First-principles data

Compound; Space group; Case; Functional; Remark; Result
BiTlSe3; R3m; -; rVV10; without LO-TO splitting; highest Γ-point phonon frequency 155 cm-1
La3Al2; Immm; -; SG4; -; Θ_D (elastic) 241.0 K
Mo4Ag; P-1; -; vdW-DF2; -; mean density of states in a window of roughly ±0.4 eV centred on E_F 0.933 states/eV per atom
SrCuGe; P63/mmc; -; DFT-HSE06; -; mean atomic volume 23.9 Å3/atom
litharge (lead(II) oxide); -; -1.5% biaxial strain in the (110) plane; rVV10; -; lowest Γ-point phonon frequency excluding acoustic modes (imaginary reported as negative) 81.61 cm-1
RhB (rhodium monoboride); I4/mmm; -; r2SCAN+SOC; -; calculated energy band gap 0.00 eV
Sn3PbCl8; Cm; -; DFT-PBEsol; -; "direction-averaged hole mass m_h (harmonic mean) 1.274 m_0; Hill-averaged shear modulus G_H 8.06 GPa; modulus of elasticity (Hill average) 21.16 GPa; Γ-point frequency of the computational cell's topmost phonon branch 210.6 cm-1; mixing enthalpy with respect to P21/m PbCl2 and P21/m SnCl2 1.584 meV/atom; ν (Hill average) 0.314"
SrCaNBr; R3m; -; DFT-HSE06; -; calculated smallest direct gap 3.231 eV